DFT results

compound & space group & system & method & result & expt. \\
\hline
Ca4Pd4ZnCd & C2/m & - & PET-OMat-S (machine-learned potential) & Voigt–Reuss–Hill shear modulus 24.18 GPa; modulus of elasticity (Hill average) 63.81 GPa; Poisson's ratio (Hill) 0.320; polycrystalline longitudinal sound velocity 4.033 km s⁻¹; polycrystalline transverse sound velocity 2.076 km s⁻¹; Θ_D (elastic) 244.8 K & - \\
tetragonal Rb2ZrClI5 & I4mm, #107 & - & HSE06 & highest Γ-point phonon frequency of the simulation cell 315.0 cm-1 & - \\
tetragonal Cs2SrMnI4Br2 & I4/mmm, #139 & - & LDA & magnetic moment 0.50 μ_B/atom & - \\
AgAlSe2 & P3m1 & +1.5% uniaxial strain along [1-100], other dimensions held & HSE06 & calculated VBM–CBM gap 1.83 eV & unstrained AgAlSe2 (chalcopyrite, I-42d): band gap 2.55 eV \\
AgCuZn4 & C2/m & - & r2SCAN & ρ_calc 8.559 g/cm3; ⟨d_NN⟩ 2.643 Å; cell parameter a 4.543 Å; lattice parameter b 8.401 Å; unit-cell parameter c 4.525 Å; lattice angle β of the conventional cell 103.4 deg & - \\
monoclinic PbSiGe2 & C2/m, #12 & - & r2SCAN & calculated VBM–CBM gap 0.00 eV & - \\
cubic Cs3SeO4H & P-43m, #215 & - & AM05 & effective mass of electrons 0.79 m0 & - \\
trigonal HfTaNb2C2 & P3m1, #156 & - & PET-OMAD-S (machine-learned potential) & formation energy per atom -0.60 eV atom⁻¹ & - \\
cubic Ba2LuSbO6 & Fm-3m, #225 & - & r2SCAN & formation energy per atom -2.96 eV atom⁻¹ & - \\
orthorhombic BaCa2FeO5 & Immm, #71 & - & PET-OMat-S (machine-learned potential) & mean atomic volume 14.0 Å³ per atom & - \\
Hf6CNO & P312 & - & PBEsol & polycrystalline longitudinal sound velocity 4.861 km s⁻¹; polycrystalline transverse sound velocity 2.748 km s⁻¹; Θ_D (elastic) 367.3 K & - \\
TaSi & Pnma & +0.5% uniaxial strain along [001] & HSEsol+SOC & calculated VBM–CBM gap 0.00 eV & - \\
tetragonal MnFeTe2 & P-4m2, #115 & - & HSE06 & magnetic moment 1.71 μ_B/atom & - \\
PbI2 & Pnma & - & TASK & calculated VBM–CBM gap 3.35 eV & PbI2 (P-3m1): band gap 2.6 eV (300 K) \\
tetragonal BeCu2SnTe4 & I-4, #82 & -0.8% uniaxial strain along [100] & HISS & mean atomic volume 26.9 Å³ per atom & - \\
LiBaScAs2 & I-4m2 & - & LDA & directionally averaged hole effective mass (harmonic mean) 0.491 m0 & - \\